First-principles data

Co substituting for Si at the coincidence interface of C54 TiSi2(001) with Si-terminated 3C-SiC(111) (one solute atom per 0.59 nm², matched at 3:7 surface cells, rotated by 10.7°, SiC strained by 1.6% and 1%, with a the shortest axis and c the longest) was studied in RPBE (remark: the same calculation in r2SCAN missed its lab check; an idealized interface, with no sites tried inside the SiC), where its ΔW_sep per solute atom (Rice-Wang), solute on the TiSi2 fracture surface, negative for embrittlement equals 0.18 eV.